{"compound": "O on As's site with added H near the interface of Al2O3 on As-terminated In0.5Ga0.5As(001)", "system": "depth 4.4 Å in the In₀.₅Ga₀.₅As, upper As-terminated (001) face against Al₂O₃, interface 1", "method": "DFT-HSE06", "remark": "one site in one model; shallow levels aren't counted; its depth differs with its charge", "stable charge with the Fermi level at the VBM of In0.5Ga0.5As [e]": 2, "stable charge with the Fermi level at the CBM of In0.5Ga0.5As [e]": 0.00}